Computed values

With r2SCAN, we obtain for Zr3Ru2Pt (space group P4/mmm) a reflectance (λ = 450 nm) of 46 %, a reflectance (λ = 550 nm) of 47 %, a reflectance (λ = 633 nm) of 50 % and a reflectance (λ = 650 nm) of 52 %.
With r2SCAN, we obtain for tetragonal Fe1 N1 Ni2 Zn1 (space group P4/mmm, No. 123) a worst-axis ρ0λ of 22.5 ×10⁻¹⁶ Ω m².
Calculations on Th2Ni17-type Lu2Fe17 (space group P63/mmc) with r2SCAN yield a computed energy gap of 0.00 eV.
Calculations on rhombohedral Ba7 Fe5 Ge2 O20 (space group R-3m, No. 166) with r2SCAN+U yield a D(EF) of 0.062 per eV per atom.
Calculations on triclinic C8H18N10S2 (space group P-1, No. 2) with r2SCAN+rVV10 yield a C 2p orbital occupancy per atom of 3.0, a barycentre of the filled part of the C 2p band referenced to the valence band edge Ev of -5.53 eV, a H 1s orbital occupancy per atom of 0.6, a barycentre of the filled part of the H 1s band referenced to the valence band edge Ev of -5.60 eV, a N 2p orbital occupancy per atom of 3.3 and a barycentre of the filled part of the N 2p band referenced to the valence band edge Ev of -3.80 eV.
Calculations on monoclinic As2 O6 Rh1 (space group C2/m, No. 12) with r2SCAN yield a nearest-neighbour As–O distance of 1.81 angstrom and a nearest-neighbour Rh–O distance of 2.10 angstrom.
With r2SCAN, we obtain for monoclinic Ag1 In3 La3 (space group C2/m, No. 12) an orbital-resolved DOS at EF for La 5d (eV⁻¹ per La atom) of 0.73, an orbital-resolved DOS at EF for La 4f (eV⁻¹ per La atom) of 0.072, an orbital-resolved DOS at EF for Ag 4d (eV⁻¹ per Ag atom) of 0.056, an orbital-resolved DOS at EF for In 5s (eV⁻¹ per In atom) of 0.015 and an orbital-resolved DOS at EF for In 5p (eV⁻¹ per In atom) of 0.51.
Calculations on FrCmSe2 (space group R-3m) with r2SCAN+rVV10 shifted to the HSE06 gap yield a computed onset energy in excess of the band gap Eg of 0.17 eV, a direct-transition absorption onset at α = 10 × 10⁴ cm⁻¹ of 3.18 eV, a direct absorption coefficient at 589 nm of 0.00 per μm and an ideal solar cell efficiency for a 0.5 μm thick absorber with direct absorption only of 7.7 %.